DFT results

Formula	Space group	System	Functional	Remark	Result	experiment
AlBCTe	P3m1	-	rVV10	-	formation energy 0.45 eV per atom	-
IrNi3Si4	Pm, #6	-2% (100) biaxial strain	PBE	-	volume 12.6 Å³ per atom	-
magnesium selenide	P63mc, #186	+3.6% shear, axes [11-20] and [1-100]	LDA	-	mean electron effective mass 0.18 electron masses	-
metallic silver	-	-	r2SCAN	-	transverse speed of sound in a polycrystal 1.715 km/s; elastic Debye temperature 222.5 K	transverse speed of sound = 1.59 km/s (polycrystal, 293 K), Debye temperature = 225 K (bulk)
GaAlP2	R3m, #160	-	PBEsol	-	elastic constant C13 43.73 GPa; elastic constant C33 170.0 GPa; elastic constant C44 43.31 GPa; Poisson's ratio (Hill average) 0.260; Vickers hardness (empirical estimate) 7.414 GPa; longitudinal speed of sound in a polycrystal 6.829 km/s	-
Sn2SiGeO8	Immm, #71	-2.25% (001) biaxial strain	PBEsol	-	longest distance from O to its first shell of neighbours 2.089 Å; strain normal to the (001) plane 0.591 %	-
Pd2Au3Ag2Si3	P2/m, #10	-	PBEsol	-	volume 16.4 Å³ per atom	-
magnesium silicon nitride	R-3m, #166	-	PET-MAD-S 1.6 (machine-learned potential)	-	formation energy -1.11 eV per atom	-
VMn2Si	Fm-3m	-	BLYP	-	formation energy -0.36 eV per atom	-
half-Heusler ZrPtSn	-	-	HSE06	-	calculated band gap 1.35 eV	-
In3GaAl2N6	Cm, #8	-1% [100] uniaxial strain	PBEsol	-	lattice constant a 17.08 Å; lattice constant b 3.332 Å; lattice constant c 5.468 Å; density 5.894 g/cm³; mean distance to the nearest neighbour 1.957 Å; shortest distance from N to its first shell of neighbours 1.868 Å	-
W3Mo4	Fmmm	+0.8% biaxial strain in the (001) plane	CHGNet 0.3.0 (machine-learned potential)	-	volume 16.1 Å³ per atom	-
W3MoS2Se6	P3m1	+1.2% uniaxial strain along [11-20]	rev-vdW-DF2	-	hole mass (harmonic mean over directions) 0.929 m_e	-
Al2Sc2InN5	C2/m, #12	-	LDA	-	mean distance from the Al site to its 6 nearest neighbours 2.092 Å	-
Rb4AgFeF8	C2/m, #12	-	SevenNet-l3i5 (machine-learned potential)	not the ground state	lowest optical phonon at the zone centre (negative if imaginary) 25.78 cm⁻¹	-
bismuth oxyselenide	I4/mmm, #139	-	PBEsol	-	calculated smallest direct gap 1.437 eV	-